First-principles data

B-Ta2O5 (space group C2/c), interstitial Fe
functional: r²SCAN with HSE06 band edges
remark: a lower state may be missing; less sure for a partly filled d or f shell; an unsure finite-size correction; the host's gap is unsure
E(+5/+3) - E_VBM: 1.02 eV
E_CBM - E(+5/+3): 3.72 eV

amorphous HfO2 and amorphous SiO2 between TiN(001) electrodes with 1.7 more O per nm², Ti atom (bonded to 5 N at 2.08 to 2.15 Å and 1 O at 2.14 Å; bonded to the added O; 2.1 Å into the electrode from the electrode's outer plane against the amorphous SiO2) at O on N's site (4.2 Å into the electrode from the electrode's outer plane against the amorphous HfO2) in a stack
functional: r²SCAN ΔSCF
remark: atoms' shifts narrowly missed their lab check; one small model of the interface
XPS binding-energy shift of Ti 2p from the same atom's defect-free value: -0.01 eV